DFT results

According to Boltzmann equation in PET-MAD, on a structure that the potential relaxed and DFT didn't, ZnPtO3 (R-3) (temperature: 300) has a ratio of coherences' conductivity κ_C to total lattice thermal conductivity at 300 K (Boltzmann equation, machine-learned force field) of 2.90 %, a MLIP-BTE ratio of four-phonon to total scattering for heat-conducting modes at T = 300 K of 14.1 %, a MLIP-BTE mean free path Λ_50 at 50% thermal conductivity accumulation at 300 K of 48.0 nm, an a-axis lattice thermal conductivity at 300 K (BTE, machine-learned potential) of 11.89 W/m-K, a lattice thermal conductivity along the b axis at 300 K from the Boltzmann transport equation with a machine-learning potential of 11.89 W/m-K and a lattice thermal conductivity along [001] at 300 K obtained by solving the BTE with MLIP force constants of 6.11 W/m-K.
According to Boltzmann equation in PET-MAD, on a structure that the potential relaxed and DFT didn't, tetragonal Ag2MgSnTe4 (I-4) (temperature: 300) has a ratio of coherences' conductivity κ_C to total lattice thermal conductivity at 300 K (Boltzmann equation, machine-learned force field) of 5.83 %, a MLIP-BTE ratio of four-phonon to total scattering for heat-conducting modes at T = 300 K of 27.3 %, a MLIP-BTE mean free path Λ_50 at 50% thermal conductivity accumulation at 300 K of 61.4 nm, an a-axis lattice thermal conductivity at 300 K (BTE, machine-learned potential) of 1.22 W/m-K, a lattice thermal conductivity along the b axis at 300 K from the Boltzmann transport equation with a machine-learning potential of 1.22 W/m-K and a lattice thermal conductivity along [001] at 300 K obtained by solving the BTE with MLIP force constants of 1.23 W/m-K.
According to Boltzmann equation in PET-OMat, on a structure that the potential relaxed and DFT didn't, LaFeGe2O7 (P21/c) (temperature: 300) has a ratio of coherences' conductivity κ_C to total lattice thermal conductivity at 300 K (Boltzmann equation, machine-learned force field) of 12.75 %, a MLIP-BTE ratio of four-phonon to total scattering for heat-conducting modes at T = 300 K of 4.6 %, a MLIP-BTE mean free path Λ_50 at 50% thermal conductivity accumulation at 300 K of 34.2 nm, an a-axis lattice thermal conductivity at 300 K (BTE, machine-learned potential) of 3.18 W/m-K, a lattice thermal conductivity along the b axis at 300 K from the Boltzmann transport equation with a machine-learning potential of 4.56 W/m-K and a lattice thermal conductivity along [001] at 300 K obtained by solving the BTE with MLIP force constants of 3.29 W/m-K.
At the Boltzmann equation in PET-MAD, on a structure that the potential relaxed and DFT didn't level, Y2Pt2O7 (Fd-3m) (temperature: 300, grain: 50) shows a ratio of coherences' conductivity κ_C to total lattice thermal conductivity at 300 K (Boltzmann equation, machine-learned force field) of 2.59 %, a MLIP-BTE ratio of four-phonon to total scattering for heat-conducting modes at T = 300 K of 2.9 %, a MLIP-BTE mean free path Λ_50 at 50% thermal conductivity accumulation at 300 K of 200.2 nm, an a-axis lattice thermal conductivity at 300 K (BTE, machine-learned potential) of 21.58 W/m-K, a lattice thermal conductivity along the b axis at 300 K from the Boltzmann transport equation with a machine-learning potential of 21.58 W/m-K and a lattice thermal conductivity along [001] at 300 K obtained by solving the BTE with MLIP force constants of 21.58 W/m-K.